Simulation summary

compound & space group & theory & formation energy [eV/atom] \\
\hline
Tb11CdAuGe8Si3O42 & C2/m & r2SCAN & -2.78 \\
ZrScN₂ & R3̄m & r2SCAN & -2.10 \\